DFT results

1. Al8As7P [P3m1]: PBE+D3(BJ) (remark: doubtful: it includes the strain energy of another functional's geometry) ΔE_mix vs. P63mc AlAs and P63mc AlP 2.607 meV per atom
2. Al2AsP [Pmc21]: DFT (LDA) (remark: doubtful: it includes the strain energy of another functional's geometry) ΔE_mix vs. P63mc AlAs and P63mc AlP 3.583 meV per atom
3. Al8AsP7 [P3m1]: PBE+D3(BJ) (remark: doubtful: it includes the strain energy of another functional's geometry) ΔE_mix vs. P63mc AlAs and P63mc AlP 2.760 meV per atom
4. Al4AsP3 [P63mc]: DFT (LDA) (remark: doubtful: it includes the strain energy of another functional's geometry) ΔE_mix vs. P63mc AlAs and P63mc AlP 2.748 meV per atom